beta-SiC, Si(i) center, 3C polytype, charge +2, spin 1, about C3v symmetry, nucleus: C with 5 Si at 1.83 to 2.01 Å, 1.83 Å from the atom with the most spin, mean of 3 alike
functional: HSE06 hybrid DFT
remark: the ground state is unsure; the cell is far too small for this state
principal ¹³C hyperfine value (smallest in size): 26.5 MHz
principal ¹³C hyperfine value (middle in size): 26.6 MHz
principal ¹³C hyperfine value (largest in size): 26.9 MHz
core-polarization part of the isotropic ¹³C hyperfine coupling: 1.22 MHz

cubic C in Fd-3m, nearest-neighbor Be(C)–Mg(C) pair, charge -1, spin 1/2, about Cs symmetry, nucleus: C with 3 C at 1.49 to 1.50 Å and 1 Mg at 2.01 Å, with the most spin
functional: HSE06 hybrid DFT
principal ¹³C hyperfine value (smallest in size): 69.8 MHz
principal ¹³C hyperfine value (middle in size): 70.5 MHz
principal ¹³C hyperfine value (largest in size): 238 MHz
core-polarization part of the isotropic ¹³C hyperfine coupling: -64.9 MHz

BN in F-43m, C on N's site next to Mg on B's site, charge -1, spin 1/2, about C3v symmetry, nucleus: C with 3 B at 1.54 Å and 1 Mg at 1.88 Å, part of the defect and with the most spin
functional: HSE06 hybrid DFT
principal ¹³C hyperfine value (smallest in size): 4.95 MHz
principal ¹³C hyperfine value (middle in size): 4.95 MHz
principal ¹³C hyperfine value (largest in size): 218 MHz
core-polarization part of the isotropic ¹³C hyperfine coupling: -81.1 MHz

polar orthorhombic HfO2 in Pca21, nearest-neighbor C(O)–Si(Hf) pair, charge +1, spin 1/2, on the O site with 4 Hf at a mean 2.18 Å, about C1 symmetry, nucleus: C with 1 O at 1.43 Å, 1 Si at 1.85 Å and 2 Hf at 2.35 to 2.82 Å, part of the defect and with the most spin
functional: HSE06 hybrid DFT
remark: the electron may be partly the host's own
principal ¹³C hyperfine value (smallest in size): 19.9 MHz
principal ¹³C hyperfine value (middle in size): 24.9 MHz
principal ¹³C hyperfine value (largest in size): 229 MHz
core-polarization part of the isotropic ¹³C hyperfine coupling: -79.6 MHz